1. an O vacancy with added F near the interface of amorphous HfO2 on amorphous SiO2, 1.5 Å into the amorphous SiO2 from interface 1: HSE06 (remark: one site in one model; this method missed its lab check) A$_{iso}$(177Hf) of the atom with the highest spin population, q = 0 319.4 MHz
2. O vacancy near the HfO$_{2}$-on-Si(001) interface after H addition to the defect, 6.5 Å deep in a-HfO$_{2}$ from interface 1 (top (001) surface of Si): HSE06 (remark: one site in one model; the passivant doesn't stay bonded at the defect; its depth differs with its charge; this method missed its lab check) A$_{iso}$(177Hf) of the atom with the highest spin population, q = +2 122.6 MHz